Calculated properties

Crystal; Symmetry; Case; Functional; Remark; Result
Cs2NbClI5; I4mm; neutral V_I (site 2 of 2), 36-atom supercell; GGA-PBEsol; -; electronic DOS in a window of about ±0.4 eV centered on the Fermi energy 0.765 states/eV per atom
MgNi5P2; Immm; (010) slab, thickness t = 12.7 Å; GGA-PBEsol; -; workfunction 4.20 eV
GaAl6As7; I-4m2; neutral V_As (site 1 of 4), 28-atom cell, chemical potentials of the pure elements; r2SCAN meta-GGA; -; energy of formation 3.76 eV
AlPSiS; P3m1; isolated sheet, 3 ML; HSE06+D3; -; "average nearest-neighbor distance 2.282 Å; vertical distance between the top and bottom atoms 20.42 Å; mean spacing of neighbouring layers 7.975 Å"
Y3ScC2Se2; P3m1; (11-20) slab, thickness t = 7.3 Å; PET-MAD-S 1.6 (machine-learned potential); -; γ_surf 1.33 J m⁻²
Sc5S6; C2/m; -; HSE06 hybrid DFT; -; electronic DOS in a window of about ±0.4 eV centered on the Fermi energy 0.320 states/eV per atom
Y2TeSe; P6_3/mmc; -; HISS; -; electronic DOS in a window of about ±0.4 eV centered on the Fermi energy 0.291 states/eV per atom
La2Ni; C2/m; -; r2SCAN meta-GGA; doubtful: it relaxed to a cell whose proportions differ from the given one's by over 8%; "electronic DOS in a window of about ±0.2 eV centered on the Fermi energy 1.055 states/eV per atom; modulus of rigidity (Hill average) 12.13 GPa; VRH Young's modulus 32.06 GPa; VRH Poisson's ratio 0.322; isotropic aggregate VP 2.638 km s⁻¹; transverse wave speed cT in a polycrystalline solid 1.352 km s⁻¹"
tetragonal BaFe2As2; -; (101) slab, thickness t = 7.5 Å; MACE-MPA-0 (machine-learned potential); -; γ_surf 0.87 J m⁻²
CsCl-type LaTl; Pm-3m; (110) surface, 11.1 Å film; DFT-LDA; -; workfunction 3.24 eV
TaAu4; I4/mmm; -; MS0; doubtful: it includes the strain energy of another functional's geometry; formation energy from the elements -0.11 eV atom⁻¹
ScTiTaO6; P4_2nm; (100) slab, thickness t = 4.7 Å; HSE06 hybrid DFT; -; VBM depth below vacuum 8.99 eV
CoNiAl; I41md; -; MACE-MPA-0 (machine-learned potential); -; "modulus of rigidity (Hill average) 60.05 GPa; VRH Young's modulus 159.6 GPa; c11 187.1 GPa; c12 139.2 GPa; c13 137.5 GPa; c33 195.5 GPa"
Ba3SnCl2; Immm; -; DFT-LDA; -; electronic DOS in a window of about ±0.2 eV centered on the Fermi energy 0.267 states/eV per atom
Mn2CoSi; Pmmm; -; GGA-PBEsol; -; "electronic DOS in a window of about ±0.4 eV centered on the Fermi energy 0.694 states/eV per atom; near-EF spin polarization 62.36 %; maximum site-projected spin moment 2.541 μB"
Na2UI6; R-3; isolated sheet, 2 ML; TASK; -; electron affinity χ 5.30 eV
In3TeSeS2; P-1; -; PET-OMat-S (machine-learned potential); -; "modulus of rigidity (Hill average) 21.41 GPa; VRH Young's modulus 54.02 GPa; highest Γ-point phonon frequency of the simulation cell 218.0 cm^-1; E_mix (ref. In3Se2S2 and In3Te2S2, both C2/m) 4.362 meV atom⁻¹; VRH Poisson's ratio 0.261; isotropic aggregate VP 3.445 km s⁻¹"
HfCo2P2; P-3m1; -; r2SCAN meta-GGA; -; electronic DOS in a window of about ±0.4 eV centered on the Fermi energy 0.677 states/eV per atom
Cd2Zn4S3Se3; P3m1; Te_S (site 1 of 3), site fraction 1/12; HSE06 hybrid DFT; -; substitution energy E_sub 0.59 eV
Mg5Zn; Pmmm; Al_Zn, site fraction 1/12; r2SCAN meta-GGA; -; substitution energy E_sub 0.30 eV
Ca2WO5; C2; (001) surface, 5.4 Å film; BLYP; -; electron affinity χ 1.43 eV
CaMnRhP2; I-4m2; -; PET-OMat-S (machine-learned potential); -; formation energy from the elements -0.91 eV atom⁻¹
NiSe2; I4_1/amd; (001) slab, thickness t = 9.7 Å; r2SCAN meta-GGA; -; workfunction 4.98 eV
Sn4Te3S; Cmc21; -; rev-vdW-DF2; -; CBM effective mass 0.18 m_e